DFT results

- 3-atom iridium cluster on the (111) surface of silicon, each top Si atom capped by one H, lowest-energy configuration found, surface reaction allowed: rev-vdW-DF2 (remark: the same calculation in r2SCAN+rVV10 missed its lab check; it reacts with the surface, and a lower structure may well be missing) Eb = [n E_adatom/slab − E_cluster/slab − (n − 1) E_slab]/n 1.13 eV
- a 4-atom Sn cluster on monolayer MoSe2, lowest form found, unreacted with the surface: rev-vdW-DF2 (remark: the same calculation in r2SCAN+rVV10 missed its lab check; a much lower form may have been missed; the heaped form may be barely stable, or a saddle; the flat form isn't level) Eb = [n E_adatom/slab − E_cluster/slab − (n − 1) E_slab]/n 1.41 eV, reaction energy for cluster(N) → cluster(N−1) + isolated adatom, all adsorbed 2.14 eV, energy to split into supported clusters of 2 and 2 atoms 2.19 eV
- Pt_4 cluster on the clean RuAl(110) surface, most favorable adsorption geometry found, cluster unreacted with the surface: r2SCAN+rVV10 (remark: this method missed its lab check; a larger cell may hold a lower, longer shape; the program warned about an electronic state; the slab's magnetism may be an artefact) Eb = [n E_adatom/slab − E_cluster/slab − (n − 1) E_slab]/n 0.15 eV, reaction energy for cluster(N) → cluster(N−1) + isolated adatom, all adsorbed 0.08 eV, formation energy per atom relative to the bulk metal 0.12 eV, Eb/n relative to isolated gas-phase atoms (positive = bound) 5.99 eV, energy to split into supported clusters of 2 and 2 atoms 0.68 eV
- a 4-atom Al cluster on bare rutile TiO2(110), lowest form found, unreacted with the surface: HSE06+D3(BJ)//r2SCAN+rVV10 (remark: the same calculation in r2SCAN+rVV10 missed its lab check; an atom lies within the surface; the lowest form lies wholly beneath the top layer; the intact adatom is only metastable; the program warned about an electronic state; depends on the slab's thickness) Eb = [n E_adatom/slab − E_cluster/slab − (n − 1) E_slab]/n 0.29 eV